{"compound": "CaMnAgGe₂", "space_group": "#22", "method": "r2SCAN+rVV10", "volume per atom [Å³ per atom]": 20}
{"compound": "CaTi₂Cu₃", "space_group": "#123", "method": "PBEsol", "formation energy [eV atom⁻¹]": 0.0}
{"compound": "V₄InGeN₂", "space_group": "#187", "method": "PET-OMat-S (machine-learned potential)", "GH [GPa]": 93.43, "VRH-averaged elastic modulus E [GPa]": 234.6, "second-order elastic constant C11 [GPa]": 268.7, "second-order elastic constant C12 [GPa]": 101.4, "second-order elastic constant C13 [GPa]": 103.2, "second-order elastic constant C33 [GPa]": 287.7}
{"compound": "Na₂BaSnBr₆", "space_group": "#146", "method": "r2SCAN+SOC", "formation energy [eV atom⁻¹]": -1.8}